Compound	System	Method	Remark	Result
the reaction CH3CH(CH3)NC(CH3)(O)NCH(CH3)CH3* → iPr-amd* + O* on Cu(111)	iPr-amd: N,N'-diisopropylacetamidinate	harmonic transition-state theory on rev-vdW-DF2	this method missed its lab check on barriers	log₁₀ of the forward rate constant k_f (s⁻¹) at 200 °C 12.4; log₁₀ of the forward rate constant k_f (s⁻¹) at 300 °C 12.5; log₁₀ of the forward rate constant k_f (s⁻¹) at 400 °C 12.5; log10 k_b (s⁻¹ per site, unit coverages) at 300 °C 0.2
amorphous phase of In-Ga-Zn-O with 1:4:1 cation stoichiometry	Zn atom (bonded to 4 O; 2.50 Å from the defect) at an O vacancy holding one H (charge -1; as H on metal; the missing O was bonded to 1 In and 2 Ga; nearest metals Ga at 1.4 Å, In at 1.9 Å, Ga at 2.1 Å, In at 3.4 Å and Ga at 3.5 Å)	HSE06 on r2SCAN geometries	such values missed their lab check; a learned potential made the glass; metals trap two of the electrons, and in HSE06 such forms are almost never as stable as charge +1	⁶⁷Zn quadrupole coupling constant (C_Q) -27.7 MHz